Computed values

| compound | space group | method | remark | result | lab value |
|---|---|---|---|---|---|
| Ni2Gd2O5 | #46 | r2SCAN+U | - | V/N 12.4 Å³ per atom | - |
| chalcopyrite GaCuTe2 | - | hybrid DFT (HSE06) | - | theoretical band gap 1.39 eV | band gap 1.24 eV (chalcopyrite) |
| Sc3LaTe6(10-2) slab | #11 | r2SCAN+rVV10 | perhaps lowered by a distortion | E_surf 0.62 J/m^2 | - |
| monoclinic Mo2ZrO8 | #15 | hybrid DFT (HSE06) | without LO-TO splitting | highest-frequency Γ mode without LO–TO splitting 1072 1/cm | - |